DFT results

- Li substituted at the Ta position in non-crystalline Cu50Ta50, mean across local environments, one per site: PBEsol on r²SCAN geometries (remark: not checked against measurements; a learned potential made the glass; some hops end in hardly any well; only 1 site gave a value; sites were chosen for an easy hop of the host's atom) migration energy for exchange with a neighbouring Ta vacancy 0.07 eV
- K on Ta's site in amorphous TaC, mean over sites: r²SCAN (remark: not checked against measurements; a learned potential made the glass; only 1 site gave a value; sites were chosen for an easy hop of the host's atom) migration energy for exchange with a neighbouring Ta vacancy 0.39 eV